Computed values

crystal & case & functional & remark & result \\
\hline
amorphous gallium zinc oxide with an atomic Ga:Zn ratio of 1:2 & O atom (bonded to 4 Zn; to 5 Zn without the defect; 2.90 Å from the defect) at an O vacancy with one H 2.4 Å away (charge -1; as H on metal; the missing O was bonded to 1 Ga and 3 Zn; the metals nearest to the vacant site are Zn at 1.6 Å, Ga at 1.8 Å, Zn at 2.0 Å, Zn at 2.5 Å and Zn at 3.5 Å) & LAK on r2SCAN geometries & such values missed their lab check; a learned potential made the glass; metals trap two of the electrons, and in HSE06 such forms are almost never as stable as charge +1; the sign means little, as η is near 1 & quadrupole coupling C_Q of ¹⁷O -1.94 MHz \\
amorphous indium gallium oxide with an atomic In:Ga ratio of 2:1 & O atom (bonded to 2 In and 2 Ga at 1.85 to 2.29 Å), defect-free, quenched sample 8 & HSE06 on r2SCAN geometries & such values missed their lab check; a learned potential made the glass & quadrupole coupling C_Q of ¹⁷O -2.45 MHz \\
amorphous Ga2O3 & O atom (bonded to 3 Ga at 1.82 to 1.95 Å), defect-free, quenched sample 5 & HSE06 on r2SCAN geometries & such values missed their lab check; a learned potential made the glass & quadrupole coupling C_Q of ¹⁷O 6.72 MHz \\
amorphous In-Zn oxide (In:Zn = 2:1) & O atom (bonded to 3 In; 3.64 Å from the defect) at an O vacancy holding one H (charge +1; as H on metal; the missing O was bonded to 3 In; nearest metals In at 2.0 Å, In at 2.3 Å, In at 3.4 Å, In at 3.6 Å and In at 3.8 Å) & HSE06 on r2SCAN geometries & such values missed their lab check; a learned potential made the glass & quadrupole coupling C_Q of ¹⁷O 5.35 MHz \\
amorphous gallium zinc oxide with an atomic Ga:Zn ratio of 1:5 & O atom (bonded to 1 Ga and 3 Zn; 3.09 Å from the defect) at an O vacancy holding two H (charge 0; as two H on metals; the missing O was bonded to 4 Zn; nearest metals Zn at 2.0 Å, Zn at 2.1 Å, Zn at 2.4 Å, Zn at 2.8 Å and Zn at 2.9 Å) & LAK on r2SCAN geometries & such values missed their lab check; a learned potential made the glass; includes a lasting rearrangement of the glass & quadrupole coupling C_Q of ¹⁷O 3.93 MHz \\
amorphous indium gallium oxide with an atomic In:Ga ratio of 1:2 & O atom (bonded to 3 Ga at 1.83 to 1.87 Å), defect-free, quenched sample 7 & HSE06 on r2SCAN geometries & such values missed their lab check; a learned potential made the glass & quadrupole coupling C_Q of ¹⁷O 5.71 MHz \\
amorphous gallium zinc oxide with an atomic Ga:Zn ratio of 1:1 & O atom (bonded to 2 Ga and 2 Zn; 3.61 Å from the defect) at interstitial H (charge +1; as a hydroxyl; nearest metals Ga at 2.4 Å, Zn at 2.6 Å, Zn at 2.6 Å, Ga at 2.6 Å and Zn at 2.7 Å) & r2SCAN & such values missed their lab check; a learned potential made the glass & quadrupole coupling C_Q of ¹⁷O 4.79 MHz; field-gradient asymmetry η 0.56 \\
amorphous indium gallium zinc oxide with an atomic ratio of In:Ga:Zn = 2:1:2 & O atom (bonded to 2 In and 1 Ga; 3.64 Å from the defect) at an O vacancy (charge 0; the missing O was bonded to 1 In, 1 Ga and 1 Zn; nearest metals Ga at 1.7 Å, Zn at 1.8 Å, Zn at 2.6 Å, In at 2.9 Å and Ga at 3.7 Å) & LAK on r2SCAN geometries & such values missed their lab check; a learned potential made the glass & quadrupole coupling C_Q of ¹⁷O 5.35 MHz \\
amorphous gallium zinc oxide with an atomic Ga:Zn ratio of 2:1 & O atom (bonded to 3 Ga; 3.58 Å from the defect) at interstitial H (charge -1; as a hydroxyl; nearest metals Ga at 2.5 Å, Zn at 2.5 Å, Zn at 2.5 Å, Zn at 2.6 Å and Ga at 2.7 Å) & r2SCAN & such values missed their lab check; a learned potential made the glass; metals trap two of the electrons; includes a lasting rearrangement of the glass & quadrupole coupling C_Q of ¹⁷O 6.06 MHz; field-gradient asymmetry η 0.29 \\
amorphous indium gallium zinc oxide with an atomic ratio of In:Ga:Zn = 3:2:1 & O atom (bonded to 3 In; 2.99 Å from the defect) at an O vacancy (charge +2; the missing O was bonded to 4 In; nearest metals In at 2.3 Å, In at 2.4 Å, In at 2.6 Å, In at 2.7 Å and Ga at 3.3 Å) & HSE06 on r2SCAN geometries & such values missed their lab check; a learned potential made the glass; the structure isn't a minimum in HSE06 & quadrupole coupling C_Q of ¹⁷O 5.54 MHz \\
amorphous In-Zn oxide (In:Zn = 1:2) & O atom (bonded to 1 In and 3 Zn; 3.01 Å from the defect) at interstitial H (charge -1; as a hydroxyl; nearest metals Zn at 2.5 Å, In at 2.8 Å, Zn at 2.9 Å, Zn at 3.1 Å and In at 3.1 Å) & r2SCAN & such values missed their lab check; a learned potential made the glass; it may ionize in a larger cell; metals trap two of the electrons, and in HSE06 such forms are almost never as stable as charge +1 & quadrupole coupling C_Q of ¹⁷O 2.92 MHz; field-gradient asymmetry η 0.74 \\
amorphous indium zinc oxide with an atomic In:Zn ratio of 1:3 & O atom (bonded to 1 In and 3 Zn; 2.93 Å from the defect) at interstitial H (charge +1; as a hydroxyl; nearest metals Zn at 2.4 Å, Zn at 2.5 Å, In at 2.6 Å, In at 2.7 Å and In at 2.7 Å) & r2SCAN & such values missed their lab check; a learned potential made the glass & quadrupole coupling C_Q of ¹⁷O 3.33 MHz; field-gradient asymmetry η 0.66 \\
amorphous indium gallium zinc oxide with an atomic ratio of In:Ga:Zn = 5:1:6 & O atom (bonded to 2 In and 1 Zn; to 3 In and 1 Zn without the defect; 2.87 Å from the defect) at an O vacancy holding two H (charge +2; as one H on metal and a hydroxyl; the missing O was bonded to 1 In and 2 Zn; nearest metals Zn at 1.9 Å, Zn at 2.0 Å, In at 2.2 Å, Zn at 2.7 Å and Zn at 3.1 Å) & LAK on r2SCAN geometries & such values missed their lab check; a learned potential made the glass & quadrupole coupling C_Q of ¹⁷O 2.14 MHz \\
amorphous indium gallium zinc oxide with an atomic ratio of In:Ga:Zn = 4:1:1 & O atom (of a hydroxyl; neighbours Ga at 2.12 Å (which has 5 O), In at 2.19 Å (6 O), In at 2.29 Å (6 O); H at 0.986 Å; 0.99 Å from the defect) at interstitial H (charge +1; as a hydroxyl; nearest metals Ga at 2.7 Å, Ga at 2.7 Å, In at 2.8 Å, In at 2.8 Å and In at 3.0 Å) & LAK on r2SCAN geometries & such values missed their lab check; a learned potential made the glass & quadrupole coupling C_Q of ¹⁷O -5.18 MHz; field-gradient asymmetry η 0.26 \\
amorphous indium gallium zinc oxide with an atomic ratio of In:Ga:Zn = 1:3:6 & O atom (bonded to 2 Ga and 2 Zn; 3.25 Å from the defect) at an O vacancy (charge +2; the missing O was bonded to 4 Zn; nearest metals Zn at 2.1 Å, Zn at 2.6 Å, Zn at 2.8 Å, Zn at 2.9 Å and Ga at 3.5 Å) & LAK on r2SCAN geometries & such values missed their lab check; a learned potential made the glass & quadrupole coupling C_Q of ¹⁷O 3.11 MHz \\
amorphous indium gallium oxide with an atomic In:Ga ratio of 1:1 & O atom (bonded to 2 In and 2 Ga at 1.87 to 2.33 Å), defect-free, quenched sample 7 & HSE06 on r2SCAN geometries & such values missed their lab check; a learned potential made the glass & quadrupole coupling C_Q of ¹⁷O 3.72 MHz \\
amorphous In-Ga-Zn oxide (In:Ga:Zn = 2:1:3) & O atom (bonded to 1 In and 3 Zn; 3.36 Å from the defect) at an O vacancy (charge +2; the missing O was bonded to 1 Ga and 3 Zn; nearest metals Zn at 2.2 Å, Ga at 2.2 Å, Zn at 2.2 Å, Zn at 2.6 Å and Ga at 3.2 Å) & r2SCAN & such values missed their lab check; a learned potential made the glass; includes a lasting rearrangement of the glass & quadrupole coupling C_Q of ¹⁷O -1.90 MHz; field-gradient asymmetry η 0.36 \\
amorphous gallium zinc oxide with an atomic Ga:Zn ratio of 5:1 & O atom (bonded to 3 Ga at 1.81 to 2.09 Å), defect-free, quenched sample 6 & r2SCAN & such values missed their lab check; a learned potential made the glass & quadrupole coupling C_Q of ¹⁷O 4.01 MHz; field-gradient asymmetry η 0.54 \\
amorphous indium gallium zinc oxide with an atomic ratio of In:Ga:Zn = 1:4:1 & O atom (neighbours Ga at 1.82 Å (which has 4 O), Ga at 1.87 Å (4 O), Ga at 2.19 Å (5 O); 2.62 Å from the defect) at an O vacancy (charge +2; the missing O was bonded to 2 Ga and 1 Zn; nearest metals Ga at 1.6 Å, Ga at 2.4 Å, Zn at 2.7 Å, Ga at 3.0 Å and Ga at 3.5 Å) & LAK on r2SCAN geometries & such values missed their lab check; a learned potential made the glass; includes a lasting rearrangement of the glass & quadrupole coupling C_Q of ¹⁷O 5.74 MHz; field-gradient asymmetry η 0.17 \\
amorphous indium gallium oxide with an atomic In:Ga ratio of 1:5 & O atom (bonded to 3 Ga at 1.85 to 1.99 Å), defect-free, quenched sample 7 & r2SCAN & such values missed their lab check; a learned potential made the glass & quadrupole coupling C_Q of ¹⁷O 6.51 MHz; field-gradient asymmetry η 0.48 \\
amorphous In-Ga oxide (In:Ga = 3:1) & O atom (bonded to 4 In; 3.83 Å from the defect) at interstitial H (charge +1; as a hydroxyl; nearest metals In at 2.7 Å, In at 2.7 Å, In at 2.8 Å, Ga at 3.1 Å and In at 3.5 Å) & LAK on r2SCAN geometries & such values missed their lab check; a learned potential made the glass & quadrupole coupling C_Q of ¹⁷O 3.06 MHz \\
amorphous indium gallium zinc oxide with an atomic ratio of In:Ga:Zn = 2:3:1 & O atom (bonded to 3 In and 1 Zn; 3.13 Å from the defect) at an O vacancy (charge 0; the missing O was bonded to 3 In; nearest metals In at 1.8 Å, In at 2.0 Å, In at 2.5 Å, Zn at 3.4 Å and Ga at 3.5 Å) & r2SCAN & such values missed their lab check; a learned potential made the glass & quadrupole coupling C_Q of ¹⁷O 1.29 MHz; field-gradient asymmetry η 0.70 \\
amorphous indium gallium zinc oxide with an atomic ratio of In:Ga:Zn = 1:1:4 & O atom (bonded to 4 Zn at 1.93 to 1.99 Å), defect-free, quenched sample 6 & r2SCAN & such values missed their lab check; a learned potential made the glass & quadrupole coupling C_Q of ¹⁷O 1.17 MHz; field-gradient asymmetry η 0.57 \\
am-InGaZnO4 & O atom (bonded to 2 In and 2 Zn; 3.04 Å from the defect) at an O vacancy holding one H (charge -1; as H on metal; the missing O was bonded to 3 In and 1 Zn; nearest metals In at 1.7 Å, Zn at 1.7 Å, In at 2.1 Å, In at 2.5 Å and Ga at 3.6 Å) & LAK on r2SCAN geometries & such values missed their lab check; a learned potential made the glass; it may ionize in a larger cell; metals trap two of the electrons, and in HSE06 such forms are almost never as stable as charge +1 & quadrupole coupling C_Q of ¹⁷O 2.94 MHz \\
amorphous indium gallium zinc oxide with an atomic ratio of In:Ga:Zn = 1:1:2 & O atom (bonded to 2 In and 1 Ga; 3.39 Å from the defect) at interstitial H (charge +1; as a hydroxyl; nearest metals Zn at 2.3 Å, Zn at 2.4 Å, Ga at 2.8 Å, Zn at 3.1 Å and Ga at 3.2 Å) & HSE06 on r2SCAN geometries & such values missed their lab check; a learned potential made the glass & quadrupole coupling C_Q of ¹⁷O 4.64 MHz \\
amorphous indium gallium zinc oxide with an atomic ratio of In:Ga:Zn = 1:3:2 & O atom (bonded to 2 Ga and 2 Zn; 3.51 Å from the defect) at interstitial H (charge -1; as H on metal; nearest metals Ga at 1.6 Å, Zn at 2.3 Å, Zn at 2.4 Å, Ga at 2.7 Å and Zn at 3.1 Å) & HSE06 on r2SCAN geometries & such values missed their lab check; a learned potential made the glass; usually not the lowest form at this charge & quadrupole coupling C_Q of ¹⁷O 3.56 MHz \\
amorphous indium gallium zinc oxide with an atomic ratio of In:Ga:Zn = 10:1:1 & O atom (bonded to 3 In at 2.09 to 2.24 Å), defect-free, quenched sample 5 & HSE06 on r2SCAN geometries & such values missed their lab check; a learned potential made the glass & quadrupole coupling C_Q of ¹⁷O 3.40 MHz \\
amorphous indium gallium zinc oxide with an atomic ratio of In:Ga:Zn = 1:2:1 & O atom (bonded to 1 In, 1 Ga and 1 Zn; 3.84 Å from the defect) at interstitial H (charge +1; as a hydroxyl; nearest metals Ga at 2.4 Å, Ga at 2.5 Å, In at 2.6 Å, Ga at 2.7 Å and In at 3.0 Å) & r2SCAN & such values missed their lab check; a learned potential made the glass & quadrupole coupling C_Q of ¹⁷O 2.98 MHz; field-gradient asymmetry η 0.54 \\
amorphous indium gallium zinc oxide with an atomic ratio of In:Ga:Zn = 3:1:1 & O atom (bonded to 3 In and 1 Ga; 3.06 Å from the defect) at an O vacancy (charge 0; the missing O was bonded to 3 In; nearest metals In at 1.7 Å, In at 1.9 Å, In at 2.0 Å, In at 3.6 Å and Zn at 3.7 Å) & r2SCAN & such values missed their lab check; a learned potential made the glass & quadrupole coupling C_Q of ¹⁷O -2.06 MHz; field-gradient asymmetry η 0.85 \\
am-In2O3 & O atom (bonded to 3 In; 1.67 Å from the defect) at interstitial H (charge -1; as a hydroxyl; nearest metals In at 2.5 Å, In at 2.6 Å, In at 2.8 Å, In at 2.8 Å and In at 3.0 Å) & HSE06 on r2SCAN geometries & such values missed their lab check; a learned potential made the glass; it may ionize in a larger cell; metals trap two of the electrons, and in HSE06 such forms are almost never as stable as charge +1; includes a lasting rearrangement of the glass & quadrupole coupling C_Q of ¹⁷O 3.62 MHz \\
amorphous In-Zn oxide (In:Zn = 1:1) & O atom (bonded to 3 In and 1 Zn at 2.00 to 2.26 Å), defect-free, quenched sample 5 & r2SCAN & such values missed their lab check; a learned potential made the glass & quadrupole coupling C_Q of ¹⁷O -2.04 MHz; field-gradient asymmetry η 0.54 \\